First-principles data

Hf0.75Zr0.25O2:Ca (Pca2₁, 6.25% cation-site substitution, 3.12% of O sites vacant for charge balance), fully relaxed, single Hf23Zr7Ca2O62 SQS by hybrid DFT (HSE06) (remark: not checked against measurements) → direction-averaged optical permittivity 4.35
clean germanium (111) surface with a 2×2 array of adatoms, reaction SiH2Br2(g) → SiH2Br* + Br* (dissociative adsorption; SiH2Br goes to the Ge rest atom and Br to the Ge adatom) at an adatom and the nearest rest atom (bare Ge and bare Ge), in-plane supercell area 1.66 nm² by transition-state theory on r²SCAN+rVV10 (remark: this method missed its lab check on barriers) → log₁₀ of the rate of crossing the barrier from the gas, per free site, in s⁻¹, at p = 1 Torr and T = 300 °C 1.5, log₁₀ of the rate of crossing the barrier from the gas, per free site, in s⁻¹, at p = 1 Torr and T = 400 °C 1.4, log₁₀ of the rate of crossing the barrier from the gas, per free site, in s⁻¹, at p = 1 Torr and T = 500 °C 1.3, log k (base 10, s⁻¹) referenced to the adsorbed state, T = 300 °C 9.6, log k (base 10, s⁻¹) referenced to the adsorbed state, T = 400 °C 9.9, log k (base 10, s⁻¹) referenced to the adsorbed state, T = 500 °C 10.2
hydroxylated α-cristobalite SiO2(101) (single silanols, 4.9 OH/nm²), band of the symmetric O-C stretch of CH bonded to two O (mixed with the bend of CH bonded to two O; one mode per cell) at the reacting site after the step O-HfCl3* + HCOOH → O-HfCl2(O2CH)* + HCl (earlier: HfCl4 binds at O-H and loses Cl as HCl), 1.6 nm² per periodic cell by DFT-PBEsol (remark: another conformer than in r2SCAN+rVV10; the product may have lower forms) → mean length of the bonds involved in the stretch 1.277 Å
Mo3Si (space group Pm-3n), N trapped at a vacancy of Mo, N next to 1 Si and 3 Mo by RPBE on rescaled r²SCAN geometries (remark: not checked against measurements) → interstitial N–vacancy binding energy without zero-point correction (positive = attractive) 1.64 eV, N–vacancy binding energy (relative to interstitial N, positive for attraction, with r2SCAN ZPE correction) 1.67 eV